DFT results

r²SCAN run on Pd3Ca2Ge2 in C2/m finished: formation energy = -0.8 eV per atom
r2SCAN+U+rVV10 run on MnLiKBr4 in P21/m finished: formation energy = -1.5 eV per atom
r2SCAN+U+rVV10 run on Fe2BaCl8 in C2/c finished: formation energy = -1.5 eV per atom
r²SCAN run on Pd2NiSb6 in P-31m finished: formation energy = -0.2 eV per atom
r2SCAN+U run on FeSnSbO6 in P-31c finished: formation energy = -1.7 eV per atom
r²SCAN run on SnZnNiCo in F-43m finished: formation energy = 0.0 eV per atom
r2SCAN+rVV10 run on CrMnTe4 in P2/m finished: formation energy = -0.4 eV per atom
r2SCAN+rVV10 run on BiDyRb2Se4 in P2/m finished: formation energy = -1.5 eV per atom